monoclinic Sc₂HfTiAs₄ (P2/m) was studied in r2SCAN meta-GGA, where its occupation n_3d per Sc atom equals 1.9, its band center ε_3d − EF of occupied Sc states equals -3.08 eV, its occupation n_5d per Hf atom equals 3.0, its occupation n_3d per Ti atom equals 2.8, its band center ε_3d − EF of occupied Ti states equals -2.32 eV and its occupation n_4s per As atom equals 1.6.
orthorhombic Rb₅H₄Cl (Immm) was studied in r²SCAN+rVV10, where its occupation n_4p per Rb atom equals 6.0, its band center ε_4p − E_VBM of occupied Rb states equals -10.49 eV, its occupation n_1s per H atom equals 1.6, its band center ε_1s − E_VBM of occupied H states equals -0.41 eV, its occupation n_3p per Cl atom equals 5.8 and its band center ε_3p − E_VBM of occupied Cl states equals -2.82 eV.
Within r²SCAN+rVV10, triclinic C₂₀H₂₄N₂O₆ (P1̄) is found to have an occupation n_2p per N atom of 2.9 and a band center ε_2p − E_VBM of occupied N states of -4.17 eV.
trigonal Mg₃Pd₂Pt (P3̄m1) was studied in r2SCAN meta-GGA, where its occupation n_4d per Pd atom equals 9.6, its band center ε_4d − EF of occupied Pd states equals -3.25 eV, its occupation n_5d per Pt atom equals 9.4 and its band center ε_5d − EF of occupied Pt states equals -3.38 eV.
Within r2SCAN meta-GGA, Ba2Au2Zn3 (C2/m) is found to have an occupation n_5p per Ba atom of 6.0, a band center ε_5p − EF of occupied Ba states of -14.18 eV, an occupation n_5d per Au atom of 9.8, a band center ε_5d − EF of occupied Au states of -4.93 eV, an occupation n_3d per Zn atom of 10 and a band center ε_3d − EF of occupied Zn states of -7.49 eV.
Within r2SCAN meta-GGA, tetragonal Sc₅NiPd₄ (P4/mmm) is found to have an occupation n_3d per Sc atom of 1.8, a band center ε_3d − EF of occupied Sc states of -2.40 eV, an occupation n_3d per Ni atom of 8.9, a band center ε_3d − EF of occupied Ni states of -2.07 eV, an occupation n_4d per Pd atom of 9.3 and a band center ε_4d − EF of occupied Pd states of -3.74 eV.
tetragonal lanthanum orthovanadate was studied in r2SCAN meta-GGA, where its occupation n_2p per O atom equals 4.7 and its band center ε_2p − E_VBM of occupied O states equals -1.71 eV.
monoclinic RbSc(CO₃)₂ (C2/c) was studied in r2SCAN meta-GGA, where its occupation n_4p per Rb atom equals 6.0, its band center ε_4p − E_VBM of occupied Rb states equals -8.72 eV, its occupation n_3d per Sc atom equals 1.2, its band center ε_3d − E_VBM of occupied Sc states equals -3.90 eV, its occupation n_2p per C atom equals 1.4 and its band center ε_2p − E_VBM of occupied C states equals -5.89 eV.
Within r2SCAN meta-GGA, WFeP (Pnma) is found to have an occupation n_5d per W atom of 5.2, a band center ε_5d − EF of occupied W states of -3.65 eV, an occupation n_3d per Fe atom of 7.1, a band center ε_3d − EF of occupied Fe states of -2.29 eV, an occupation n_3p per P atom of 3.5 and a band center ε_3p − EF of occupied P states of -6.30 eV.
Within r2SCAN meta-GGA, orthorhombic YZrIr₂Ga₄ (Amm2) is found to have an occupation n_4s per Ga atom of 1.1, a band center ε_4s − EF of occupied Ga states of -7.00 eV, an occupation n_4p per Ga atom of 2.2 and a band center ε_4p − EF of occupied Ga states of -3.30 eV.
Na2Ga2O2SeS (Pm) was studied in r2SCAN meta-GGA, where its occupation n_4s per Ga atom equals 0.7, its band center ε_4s − E_VBM of occupied Ga states equals -6.08 eV, its occupation n_4p per Ga atom equals 1.2, its band center ε_4p − E_VBM of occupied Ga states equals -4.24 eV, its occupation n_2p per O atom equals 5.1 and its band center ε_2p − E_VBM of occupied O states equals -2.53 eV.
Ba6PtAu2Zn (R3) was studied in r2SCAN meta-GGA, where its occupation n_3d per Zn atom equals 10 and its band center ε_3d − EF of occupied Zn states equals -7.48 eV.
orthorhombic ordered Cs₁.₅Na₀.₅Te (Ibam) was studied in r²SCAN+rVV10, where its occupation n_5p per Cs atom equals 6.0, its band center ε_5p − E_VBM of occupied Cs states equals -8.64 eV, its occupation n_5s per Te atom equals 1.8, its band center ε_5s − E_VBM of occupied Te states equals -8.98 eV, its occupation n_5p per Te atom equals 5.3 and its band center ε_5p − E_VBM of occupied Te states equals -0.45 eV.
Within r2SCAN meta-GGA, orthorhombic V₁₂AlSn₃ (Pmmm) is found to have an occupation n_5p per Sn atom of 3.3 and a band center ε_5p − EF of occupied Sn states of -3.42 eV.
tetragonal Ru₂HfIn (P4/mmm) was studied in r2SCAN meta-GGA, where its occupation n_5p per In atom equals 2.1 and its band center ε_5p − EF of occupied In states equals -3.26 eV.
Within r²SCAN+U, tetragonal LiFePuO₆ (P4₂nm) is found to have an occupation n_3d per Fe atom of 5.6, a band center ε_3d − E_VBM of occupied Fe states of -5.46 eV, an occupation n_6d per Pu atom of 1.6, a band center ε_6d − E_VBM of occupied Pu states of -3.77 eV, an occupation n_5f per Pu atom of 4.7 and a band center ε_5f − E_VBM of occupied Pu states of -2.19 eV.
Within r²SCAN+rVV10, BaGa4Te7 (Pmn21) is found to have an occupation n_5p per Ba atom of 6.0, a band center ε_5p − E_VBM of occupied Ba states of -13.71 eV, an occupation n_4s per Ga atom of 1.1, a band center ε_4s − E_VBM of occupied Ga states of -6.97 eV, an occupation n_4p per Ga atom of 1.9 and an occupation n_5s per Te atom of 1.7.
rhombohedral Li₇SbO₆ (R3) was studied in r2SCAN meta-GGA, where its occupation n_5s per Sb atom equals 0.7, its band center ε_5s − E_VBM of occupied Sb states equals -7.01 eV, its occupation n_5p per Sb atom equals 1.1, its band center ε_5p − E_VBM of occupied Sb states equals -3.79 eV, its occupation n_2p per O atom equals 5.3 and its band center ε_2p − E_VBM of occupied O states equals -1.46 eV.
trigonal Cs₃RbNa₂Bi₂ (P3m1) was studied in r²SCAN+rVV10, where its occupation n_6p per Bi atom equals 4.7 and its band center ε_6p − E_VBM of occupied Bi states equals -0.41 eV.
tetragonal La₂HgGe₂ (P4/mbm) was studied in r2SCAN meta-GGA, where its occupation n_5d per La atom equals 2.2, its band center ε_5d − EF of occupied La states equals -2.12 eV, its occupation n_4f per La atom equals 0.2, its band center ε_4f − EF of occupied La states equals -1.48 eV, its occupation n_5d per Hg atom equals 9.9 and its band center ε_5d − EF of occupied Hg states equals -7.30 eV.
Ca3Ni6Pd2Pt (R-3m) was studied in r2SCAN meta-GGA, where its occupation n_3d per Ni atom equals 8.9, its band center ε_3d − EF of occupied Ni states equals -1.63 eV, its occupation n_4d per Pd atom equals 9.5, its band center ε_4d − EF of occupied Pd states equals -3.09 eV, its occupation n_5d per Pt atom equals 9.2 and its band center ε_5d − EF of occupied Pt states equals -3.57 eV.
orthorhombic K₂PdPo₂ (Immm) was studied in r²SCAN+rVV10, where its occupation n_3p per K atom equals 6.0, its band center ε_3p − E_VBM of occupied K states equals -14.64 eV, its occupation n_4d per Pd atom equals 9.2, its band center ε_4d − E_VBM of occupied Pd states equals -2.50 eV, its occupation n_6p per Po atom equals 4.7 and its band center ε_6p − E_VBM of occupied Po states equals -2.15 eV.
H-type La2Si2O7 (P-1) was studied in r2SCAN meta-GGA, where its occupation n_5d per La atom equals 1.1, its band center ε_5d − E_VBM of occupied La states equals -2.73 eV, its occupation n_4f per La atom equals 0.2, its band center ε_4f − E_VBM of occupied La states equals -1.73 eV, its occupation n_3p per Si atom equals 0.9 and its band center ε_3p − E_VBM of occupied Si states equals -3.91 eV.
tetragonal Y₂Pd₄AlGe₃ (P4̄m2) was studied in r2SCAN meta-GGA, where its occupation n_4s per Ge atom equals 1.4, its band center ε_4s − EF of occupied Ge states equals -9.25 eV, its occupation n_4p per Ge atom equals 3.0 and its band center ε_4p − EF of occupied Ge states equals -3.41 eV.
Within r²SCAN+rVV10, tetragonal SrNiBi₂ (P4/nmm) is found to have an occupation n_3d per Ni atom of 9.0, a band center ε_3d − EF of occupied Ni states of -1.66 eV, an occupation n_6s per Bi atom of 1.8, a band center ε_6s − EF of occupied Bi states of -10.97 eV, an occupation n_6p per Bi atom of 3.8 and a band center ε_6p − EF of occupied Bi states of -2.57 eV.
tetragonal La₂Pt₄Ge₃As (P4̄m2) was studied in r2SCAN meta-GGA, where its occupation n_4s per Ge atom equals 1.4, its band center ε_4s − EF of occupied Ge states equals -9.17 eV, its occupation n_4p per Ge atom equals 2.8, its band center ε_4p − EF of occupied Ge states equals -3.77 eV, its occupation n_4s per As atom equals 1.6 and its band center ε_4s − EF of occupied As states equals -11.85 eV.
tetragonal Nb₄ZnB (P4/mcc) was studied in r2SCAN meta-GGA, where its occupation n_4d per Nb atom equals 4.3, its band center ε_4d − EF of occupied Nb states equals -1.98 eV, its occupation n_3d per Zn atom equals 9.9, its band center ε_3d − EF of occupied Zn states equals -7.20 eV, its occupation n_2p per B atom equals 2.5 and its band center ε_2p − EF of occupied B states equals -3.05 eV.
Within r2SCAN meta-GGA, monoclinic Y₃Pd₇As₄ (C2/m) is found to have an occupation n_4p per As atom of 3.7 and a band center ε_4p − EF of occupied As states of -3.94 eV.
Within r2SCAN meta-GGA, FeNiAl5 (Amm2) is found to have an occupation n_3d per Fe atom of 7.3, a band center ε_3d − EF of occupied Fe states of -1.52 eV, an occupation n_3d per Ni atom of 8.9, a band center ε_3d − EF of occupied Ni states of -2.64 eV, an occupation n_3p per Al atom of 2.2 and a band center ε_3p − EF of occupied Al states of -4.31 eV.
Within r2SCAN meta-GGA, tetragonal Sc₄SnSe₃ (I4/mmm) is found to have an occupation n_4p per Se atom of 4.8 and a band center ε_4p − EF of occupied Se states of -4.99 eV.
Within r²SCAN+U, Sr6MgW4O18 (P1) is found to have an occupation n_5d per W atom of 3.2, a band center ε_5d − E_VBM of occupied W states of -5.89 eV, an occupation n_2p per O atom of 5.0 and a band center ε_2p − E_VBM of occupied O states of -4.32 eV.
orthorhombic Ba₂SrCaSb₂O (Immm) was studied in r²SCAN+rVV10, where its occupation n_2p per O atom equals 5.4 and its band center ε_2p − E_VBM of occupied O states equals -3.18 eV.